crystal; system; method; remark; fluorine binding energy with respect to interstitial F 5.1 Å into amorphous InGaZnO4 (positive = bound), Fermi level at the valence-band maximum of amorphous InGaZnO4 [eV]; Eb (positive if bound) vs. interstitial F 5.1 Å into amorphous InGaZnO4, EF at mid-gap of amorphous InGaZnO4 [eV]
O-deficient site (V_O) with added F close to the a-SiO2/a-InGaZnO4 interface; 3.1 Å into the a-InGaZnO4 from interface 2; HSE06 hybrid DFT; "one site in one model; a lower structure may be missing; not checked against measurements"; 2.41; 2.41